When AgPbSeF in P4/nmm (-2% biaxial strain in the (001) plane) is calculated with WC, the theoretical lowest direct band-gap energy E_dir is 1.525 eV.
When AlGaTa2O8 in Cm is calculated with PBE0, the theoretical lowest direct band-gap energy E_dir is 6.794 eV.